[r²SCAN+U] Sr4CrMoO8 (C2/m): ΔE to next VB (same spin) = 0.43 eV
[r2SCAN] LaIr (P63/mmc): volume-normalised absorption cross-section of a small spherical particle in water over 400–700 nm = 11 μm²/μm³, volume-normalised absorption cross-section of a small spherical particle in water over 700–1350 nm = 6.5 μm²/μm³
[r²SCAN+rVV10 shifted to the HSE06 gap] InSbTe3 (Pnma): calculated absorption threshold measured from the band-gap energy = 0.31 eV, direct absorption edge (α = 10 μm⁻¹) = 1.63 eV, α_direct at λ = 589 nm = 26 per μm, ideal solar cell efficiency η (thickness L = 0.5 μm, direct absorption) = 21.8 %
[r2SCAN] Co5NiPt6 (Immm): average Bader volume of Co = 10.0 Å3, average Bader volume of Ni = 10.2 Å3, average Bader volume of Pt = 16.7 Å3
[r2SCAN] ScZrIrAg (F-43m): Ag 4d orbital occupancy per atom = 9.7, DOS-weighted average of E − EF over occupied Ag 4d states = -5.78 eV
[r²SCAN shifted to the HSE06 gap] Sr2AuN (R-3m): static refractive index n(0) = 2.99, high-frequency dielectric constant = 8.94, index of refraction n for 589 nm light = 3.67, birefringence Δn at long wavelengths = 0.012, birefringence value (Δn) at λ = 589 nm = 0.497, direct absorption edge (α = 1 μm⁻¹) = 1.21 eV
[r2SCAN] Ti2TaW (Imma): Js = 0.24 T, DOS spin polarization at EF = 8 %
[r2SCAN] LaNi9Si2 (I41/amd): Ni–Si nearest-neighbor distance = 2.32 Å, La–Ni nearest-neighbor distance = 3.04 Å
[r2SCAN] RhPtSb (F-43m): optical dielectric constant (real part, 633 nm) = -5.0, imaginary relative permittivity (2nk) at 633 nm = 12
[r2SCAN] TbNiAl (P-62m): CIELAB lightness L* = 79, a* = -3, b* = 0.00, colour coordinate C* (CIELAB) = 3
[r2SCAN] BaMg6In6 (Immm): smallest indium–indium separation d_min = 2.94 Å, Mg–In nearest-neighbor distance = 3.01 Å, smallest magnesium–magnesium separation d_min = 3.05 Å, Ba–In nearest-neighbor distance = 3.51 Å
[r²SCAN+rVV10] RbHgBrCl2 (Cmcm): convex hull distance ΔE_hull = 33 meV per atom, atomisation energy per atom = 2.47 eV per atom, density = 4.65 g/cm^3, ΔEf with SOC = -1.331 eV per atom
[r2SCAN] Sr2RuPt3Ge4 (P-4m2): ħω_p (intraband, unscreened) = 3.88 eV, lowest principal unscreened plasma frequency = 2.58 eV, energy of the lowest-lying plasmon = 14.38 eV, plasmonic FOM (−Re ε/Im ε) at 633 nm = 0.29, percentage of solar radiation absorbed by an opaque slab = 41 %, daylight transmittance of a 10 nm film = 29 %
[r2SCAN] TiPt2Zn (Pmmn): Fermi-level DOS including spin-orbit effects = 0.35 per eV per atom, SOC-corrected cohesive energy = 4.99 eV per atom
[r²SCAN+rVV10 shifted to the HSE06 gap] Ba2MgP2 (Cmc21): static refractive index n(0) = 2.74, high-frequency dielectric constant = 7.52, index of refraction n for 589 nm light = 3.30, birefringence Δn at long wavelengths = 0.092, birefringence value (Δn) at λ = 589 nm = 0.246, direct absorption edge (α = 1 μm⁻¹) = 1.84 eV
[r²SCAN+rVV10] Tl4SnSe4 (P21/c): mean net atomic charge of Tl from Bader analysis = 0.53 e, mean net atomic charge of Sn from Bader analysis = 1.25 e, mean net atomic charge of Se from Bader analysis = -0.84 e